First-principles data

Formula	Space group	Case	Theory	Remark	Result
rhombohedral Ca1 I1 N1 Sr1	R-3m, rhombohedral	-	LDA	-	ΔEf -1.5 eV atom⁻¹
monoclinic Au7 Cu2	C2/m, monoclinic	-	HSE06	-	D(E) averaged from about 0.2 eV below to about 0.2 eV above EF 0.242 states/eV per atom
Sc6GeTe3Se2	C2/m	on the lattice of Y6GeTe3Se2	MACE-MPA-0 (machine-learned potential)	-	bulk modulus B 33 GPa
orthorhombic In1 Sc1 Zr4	Cmmm, orthorhombic	-	rev-vdW-DF2	-	ΔEf -0.2 eV atom⁻¹
tetragonal Ge2 Np1 Pt2	I4/mmm, tetragonal	-	PBEsol+SOC	not the ground state	calculated band gap Eg 0.0 eV
Y3Sc3C2	C2	-	TM	doubtful: it includes the strain energy of another functional's geometry	ΔEf -0.3 eV atom⁻¹
orthorhombic Co1 Cu3 Pt2	Pmmm, orthorhombic	+1% (001) biaxial strain	WC	-	net magnetization 0.4 μ_B/atom
orthorhombic nickel trialuminide	Pmmm, orthorhombic	-1.6% (001) biaxial strain	vdW-DF	-	mean atomic volume 15 A^3/atom
rhombohedral Pb4 Se3 Sn1 Te2	R3m, rhombohedral	-	LDA	doubtful: the gap is so narrow that the bands may be inverted	directional harmonic mean hole mass ⟨1/mh*⟩⁻¹ 0.097 m0
rhombohedral O12 Pb1 Sn1 Sr8	R-3, rhombohedral	uniaxially strained by +2% along [11-20]	r2SCAN	-	c 12.09 Å; ρ 5.755 g/cc; nearest-neighbor distance averaged over all atoms 2.292 Å; minimum first-shell distance around Sr 2.476 Å; maximum first-shell Sr–neighbour separation r_max 3.015 Å; mean transverse strain ε_trans -0.544 %
orthorhombic Al1 Ir1 Mn1 Ni1	Pmmm, orthorhombic	-	PBEsol+DMFT	-	maximum dynamically screened moment of a d shell in the paramagnetic state 3.597 μ_B; maximum equal-time d-shell moment 3.747 μ_B
tetragonal Ag1 O2 Rb5 S1	P4/mmm, tetragonal	-	r2SCAN	-	me* 0.62 m0